amorphous GaZnO_x (Ga/Zn = 1/2), Ga atom (neighbours O at 1.92, 1.93, 1.95 and 1.97 Å; H at 1.68 Å; nearest metal Zn at 2.96 Å; 1.68 Å from the defect) at an O vacancy holding one H (charge +1; as H on metal; the missing O was bonded to 1 Ga and 3 Zn; nearest metals Ga at 1.8 Å, Zn at 1.9 Å, Zn at 2.4 Å, Zn at 3.0 Å and Zn at 3.2 Å); r2SCAN meta-GGA (remark: such values missed their lab check; a learned potential made the glass); NQCC C_Q for Ga-71 16.0 MHz; EFG asymmetry parameter η 0.69
bare ruthenium(0001), H2O adsorbed on a full inhibitor layer of benzaldehyde (bound by benzaldehyde → C7H5O* + ½ H2; 2.5 per nm²), 1.57 nm² periodic slab, gas held at 10 Pa; transition-state theory on r2SCAN+rVV10 (remark: this method missed its lab check on layers' densities and losses; includes a rearrangement of the surface); log10 θ_mol,eq (fractional, non-reactive) at 250 °C -6.3
a-InGaZnO4 at a low density of 4.75 g/cm³, In atom (bonded to 4 O and 1 H; to 5 O without the defect; 1.97 Å from the defect) at an O vacancy holding two H (charge +2; as one H on metal and a hydroxyl; the missing O was bonded to 2 In and 1 Ga; nearest metals Ga at 1.7 Å, In at 2.0 Å, In at 2.4 Å, Ga at 3.3 Å and Zn at 3.8 Å); r2SCAN meta-GGA (remark: such values missed their lab check, which had only other elements; a learned potential made the glass); ¹¹⁵In quadrupole coupling C_Q (eQV_zz/h) -82 MHz; EFG asymmetry parameter η 0.74
Br adsorbed on clean RuAl(110), coverage 16.0 nm⁻², reaction HBr(g) → Br(surface) + 1/2 H2(g), periodic surface cell, 1.00 nm² in area; RPBE//r2SCAN+rVV10 (remark: r2SCAN+rVV10 missed its lab check; a rebuilt layer, which a real surface needn't reach; r2SCAN+rVV10's magnetism here may be an artefact); ΔE_r averaged over coverage from 0 to this value -0.37 eV
HfO2:Nd (Pca2₁, 18.8% cation-site substitution, 4.69% of O sites vacant for charge balance), cell and ions relaxed to zero stress, single Hf26Nd6O61 SQS cell; r2SCAN+rVV10 (remark: the polar phase is strongly distorted); mean net Bader charge of Nd 2.21 e; mean net Bader charge of Hf 2.71 e; mean net Bader charge of O -1.37 e
formation of solid TiSi2 from TiF4(g) and 3 SiH3CH3(g) with release of SiF4(g), 3 H2(g) and 3 CH4(g); RPBE//rev-vdW-DF2 (remark: this method missed its lab check, putting depositions too far uphill); reaction energy (electronic) -1.48 eV; Δ_rG at 200 °C, p_i = 1 bar for every gas -2.59 eV; Δ_rG at 300 °C, p_i = 1 bar for every gas -2.83 eV; Δ_rG at 400 °C, p_i = 1 bar for every gas -3.08 eV
amorphous WO3 with 4.1 OH per nm² (a model of tungsten's native oxide), reaction O-H* + MoOCl4 → O-MoOCl3* + HCl, 1.46 nm² cell, gas at 10 Pa; transition-state theory on HSE06-D3(BJ)//r2SCAN+rVV10 (remark: r2SCAN+rVV10 missed its lab check on sticking probabilities; a lower path may exist; one patch of a glass that a learned potential made; the saddle may be that of another motion); Arrhenius activation energy of the reaction from the adsorbed state at 250 °C 0.73 eV; log10 of the rate constant from the adsorbed state in s⁻¹ at 250 °C 6.1; log10 of the back-reaction rate constant in s⁻¹ at 250 °C 8.6; decadic logarithm of the reaction probability per incident molecule at 250 °C -1.2
tetragonal (P4mm) BaTiO3(001) sandwiched between SrO-terminated SrRuO3(001) electrodes under short-circuit conditions, 17 cation planes thick, ending in TiO2, cubic perovskite SrRuO3 strained to fit the film, abrupt single-domain model, with Al in place of all the outermost cations at its top interface, polarized toward the top interface, planes counted from the interface that the polarization points away from; r2SCAN+rVV10 (remark: not checked against measurements); polar cation–anion offset (out of plane, cation plane no. 13) 0.14 Å; polar cation–anion offset (out of plane, cation plane no. 14) 0.12 Å; polar cation–anion offset (out of plane, cation plane no. 15) 0.15 Å; polar cation–anion offset (out of plane, cation plane no. 16) 0.11 Å; polar cation–anion offset (out of plane, cation plane no. 17) -0.07 Å
Hf0.5Zr0.5O2:In (Pca2₁, 12.5% cation-site substitution, 3.12% of O sites vacant for charge balance), fully relaxed, one Hf14Zr14In4O62 special quasirandom structure (SQS), single-domain, x_1 along the long axis and x_3 along P, with P referenced to fluorite; r2SCAN+rVV10; clamped-ion component C33 of the elastic tensor 432 GPa
Cs (space group P63/mmc), r2SCAN structure; HSE06 + Boltzmann transport with a constant mean free path (remark: the same calculation in r2SCAN missed its lab check); ordinary R_H (B ∥ a, B → 0, 295 K) -7.10 ×10⁻¹⁰ m³/C; low-field ordinary Hall coefficient R_H at 295 K for B ∥ c -5.81 ×10⁻¹⁰ m³/C; 295 K ordinary Hall coeff. (low field, avg. over directions, − for electrons, + for holes) -6.67 ×10⁻¹⁰ m³/C
amorphous oxide with a metal composition of In:Ga:Zn = 4:1:1, O atom (neighbours Ga at 1.90 Å (which has 5 O), In at 2.01 Å (5 O), In at 2.07 Å (6 O)), pristine, quenched model 3; HSE06 ΔSCF on r2SCAN geometries (remark: not checked against measurements; a learned potential made the glass); core-electron binding energy shift ΔCEBE of O 1s from the O mean in the defect-free film 0.21 eV
reactant complex of the gas-phase protolysis Ir(MeCp)(chd) + HCOOH → Ir(HCOO)(chd) + MeCpH, singlet; MeCpH: 1-methylcyclopentadiene, chd: 1,3-cyclohexadiene; ωB97X-D3(BJ); entropy change from the isolated reactants at 298 K and 1 bar -155.5 J/(mol K); sum of Hirshfeld charges on the atoms of the first reactant 0.06 e